DFT results

With r²SCAN, we obtain for Cs4PdPtNi2H12 (space group C2/m) a mean distance from Pd to its 6 nearest neighbours of 1.847 Å and a mean distance from Pt to its 6 nearest neighbours of 1.779 Å.